monoclinic Zr-Ti-Ir compound ZrTiIr (No. 12), Y incorporated on the Zr sublattice, sublattice concentration 1/12 by PBEsol (remark: doubtful: it relaxed to a cell whose proportions differ from the given one's by over 8%) → N(E) within ~0.4 eV of E_F 0.805 states/eV per atom
(100)-oriented orthorhombic Cd5Se2Te3 surface (No. 44), 4.5 Å thick film by PET-OMat-S (machine-learned potential) → specific surface energy 0.17 J m-2
hexagonal Ti4C3S (No. 194) by PBEsol → elastic modulus C33 418.0 GPa, elastic modulus C44 186.1 GPa, Hill-averaged Poisson ratio 0.201
monoclinic Pt-Ni-Al compound Pt4Ni3Al2 (No. 12), Pd incorporated on the Pt sublattice (next to 4 Al, 4 Ni and 4 Pt), sublattice concentration 1/16 by HSE06 → N(E) within ~0.4 eV of E_F 0.562 states/eV per atom